Computed values

Task: estimate the r2SCAN meta-GGA result for CaRhIn<sub>2</sub> (space group Cmcm).
Answer: net spin moment 0.00 Bohr magnetons per atom

Task: estimate the r2SCAN meta-GGA result for bromine pentafluoride (space group I4).
Answer: net spin moment 0.00 Bohr magnetons per atom

Task: estimate the r2SCAN meta-GGA result for LiBa<sub>4</sub>Sb<sub>3</sub>O<sub>12</sub> (space group Im-3m).
Answer: net spin moment 0.00 Bohr magnetons per atom

Task: estimate the r2SCAN meta-GGA result for WNi<sub>3</sub>Si<sub>4</sub> (space group R3).
Answer: net spin moment 0.00 Bohr magnetons per atom

Task: estimate the GGA-PBE result for CaC2 (space group Immm).
Answer: net spin moment 0.00 Bohr magnetons per atom

Task: estimate the r2SCAN+rVV10 result for lead fluorochloride (space group P31m).
Answer: net spin moment 0.00 Bohr magnetons per atom

Q: What does GGA-PBE give for CoOsP6 (space group C2/m)?
A: The net spin moment is 0.00 Bohr magnetons per atom.

Task: estimate the GGA-PBE result for Tc<sub>2</sub>AlSi (space group Fm-3m).
Answer: net spin moment 0.00 Bohr magnetons per atom

Q: What does r2SCAN meta-GGA give for CsTlO<sub>2</sub> (space group R-3m)?
A: The net spin moment is 0.00 Bohr magnetons per atom.

Task: estimate the r2SCAN+rVV10 result for CsBeCl<sub>3</sub> (space group Amm2).
Answer: net spin moment 0.00 Bohr magnetons per atom

Q: What does GGA-PBE give for Au<sub>3</sub>TlGe (space group P4mm)?
A: The net spin moment is 0.00 Bohr magnetons per atom.

Task: estimate the GGA-PBEsol result for Cs2S2O7 (space group P1).
Answer: net spin moment 0.00 Bohr magnetons per atom

Task: estimate the r2SCAN+rVV10 result for cesium hexachloroselenate (space group Fm-3m).
Answer: net spin moment 0.00 Bohr magnetons per atom

Task: estimate the r2SCAN meta-GGA result for ordered Zr<sub>0.5</sub>Ti<sub>1.5</sub>As (space group I4/mmm).
Answer: net spin moment 0.00 Bohr magnetons per atom

Q: What does HSE06 hybrid DFT give for ZnScGaO<sub>4</sub> (space group R3m)?
A: The net spin moment is 0.00 Bohr magnetons per atom.

Task: estimate the r2SCAN meta-GGA result for Na<sub>4</sub>Sn<sub>4</sub>(C<sub>2</sub>O<sub>4</sub>)<sub>3</sub>F<sub>6</sub> (space group P-1).
Answer: net spin moment 0.00 Bohr magnetons per atom

Task: estimate the GGA-PBEsol result for Ca3Hg4Po (space group R-3m).
Answer: net spin moment 0.00 Bohr magnetons per atom

Task: estimate the r2SCAN+rVV10 result for RbAuBr<sub>3</sub> (space group C2/m).
Answer: net spin moment 0.00 Bohr magnetons per atom

Q: What does r2SCAN+rVV10 give for TlOBr (space group R-3m)?
A: The net spin moment is 0.00 Bohr magnetons per atom.

Task: estimate the r2SCAN+rVV10 result for Na2SnO2 (space group C2/c).
Answer: net spin moment 0.00 Bohr magnetons per atom

Q: What does GGA-PBEsol give for LiCu<sub>2</sub>TaO<sub>4</sub> (space group C2/c)?
A: The net spin moment is 0.00 Bohr magnetons per atom.

Q: What does r2SCAN meta-GGA give for Li<sub>4</sub>MoB<sub>4</sub> (space group P-3m1)?
A: The net spin moment is 0.00 Bohr magnetons per atom.

Task: estimate the r2SCAN+rVV10 result for Nb2NS2 (space group P-3m1).
Answer: net spin moment 0.00 Bohr magnetons per atom

Q: What does HSE06 hybrid DFT give for InAlTeO<sub>6</sub> (space group R3)?
A: The net spin moment is 0.00 Bohr magnetons per atom.

Task: estimate the r2SCAN meta-GGA result for CsAg<sub>2</sub>Sb<sub>2</sub> (space group I4/mmm).
Answer: net spin moment 0.00 Bohr magnetons per atom

Task: estimate the r2SCAN meta-GGA result for CH<sub>2</sub>N<sub>2</sub> (space group P2<sub>1</sub>).
Answer: net spin moment 0.00 Bohr magnetons per atom

Task: estimate the r2SCAN+D4 result for LaGaGeI (space group R-3m).
Answer: net spin moment 0.00 Bohr magnetons per atom

Task: estimate the r2SCAN meta-GGA result for KPtC6Sb2 (space group P3m1).
Answer: net spin moment 0.00 Bohr magnetons per atom

Q: What does GGA-PBE give for ScRhZn2 (space group Fm-3m)?
A: The net spin moment is 0.00 Bohr magnetons per atom.

Q: What does GGA-PBE give for ordered Ba<sub>0.5</sub>Sr<sub>0.5</sub>In<sub>2</sub>P<sub>2</sub> (space group P-3m1)?
A: The net spin moment is 0.00 Bohr magnetons per atom.

Task: estimate the r2SCAN+rVV10 result for KNaTi<sub>2</sub>O<sub>5</sub> (space group Cm).
Answer: net spin moment 0.00 Bohr magnetons per atom

Task: estimate the HSE06 hybrid DFT result for half-Heusler LiMgSb (space group F-43m).
Answer: net spin moment 0.00 Bohr magnetons per atom